Simulation summary

VNbO4 (space group Cmmm, No. 65) by r2SCAN+rVV10 → net moment 0.33 μB/atom
Fe2SnSi (space group P-6m2), on the lattice of Fe2SnGe by PBEsol → net moment 0.72 μB/atom
BiInCr2O6 (space group R3, No. 146) by r2SCAN → net moment 0.60 μB/atom
Cu2Cr3SbO8 (space group R-3m, No. 166) by PBE+U → net moment 0.00 μB/atom
FeBC (space group P63mc), +1% biaxial strain in the (11-20) plane by PBE → net moment 0.89 μB/atom
MnPtS2 (space group C2/m, No. 12) by PBE → net moment 0.00 μB/atom
Mn3FeNi12 (space group P4/mmm, No. 123), ε_biax = +4.5% in the (001) plane by RPBE → net moment 1.22 μB/atom
Fe3CoPt4 (space group C2/m, No. 12), +1% [001] uniaxial strain by r2SCAN → net moment 1.64 μB/atom